DFT results

| Crystal | Symmetry | Case | Functional | Remark | Result |
|---|---|---|---|---|---|
| CsZn₂BO₃Cl₂ | R32 | neutral Bᵢ, 36-atom cell | HISS | doubtful | theoretical widest gap near the Fermi level 2.623 eV |
| Pd-Ni compound Pd₃Ni₂ | C2/c | - | r2SCAN meta-GGA | - | net magnetic moment 0.54 μB/atom |